Computed values

In the lab, SnO2 (P42/mnm) shows a band gap of 3.6 eV (n-type). When As(O) in anatase-type SnO2 (1-in-20 replacement) is calculated with HSEsol (remark: doubtful), the theoretical width of the largest electronic gap close to E_F is 1.085 eV.
We ran PBEsol on the (100) face of RuWO4 (space group Cmmm, No. 65) (film thickness 10.1 Å) and found that its specific surface energy is 1.73 J/m².
When In3P2As (space group I-4m2, No. 119) is calculated with PBEsol (remark: doubtful: the gap is so narrow that the bands may be inverted), the reciprocal of the direction-averaged inverse hole effective mass is 0.057 m_e.
We ran PBE on the (11-20) face of SnInAu2Sb2 (space group R3m, No. 160) (film thickness 9.7 Å) and found that its average nearest-neighbor distance is 2.814 Å, its film thickness t from the outermost nuclear positions is 7.773 Å and its minimum nearest-neighbour distance is 2.752 Å.
When the (100) face of Au (space group I4/mmm, No. 139) (film thickness 15.2 Å) is calculated with LDA, the density of states N(E) averaged over approximately E_F ± 0.2 eV is 0.314 states/eV per atom.
We ran PBE on the (10-10) face of Zr2HfN3 (space group P-3m1, No. 164) (film thickness 11.0 Å) and found that its vacuum work function is 3.78 eV.
When ordered Ga0.5Al0.5As0.5Sb0.5 (space group Pm, No. 6) is calculated with r2SCAN (remark: doubtful: it includes the strain energy of another functional's geometry), the formation energy is -0.36 eV per atom.
We ran r2SCAN on Ga(In) (site 3 of 3) in Al3In3AsSb5 (space group Pmm2, No. 25) (1-in-6 replacement) and found that its lattice parameter along the a axis is 4.413 Å, its unit-cell parameter b is 4.422 Å, its unit cell dimension c is 18.73 Å, its average nearest-neighbor distance at the 4-coordinate dopant site is 2.597 Å and its atomic volume change ΔΩ/Ω_0 is -1.658 %.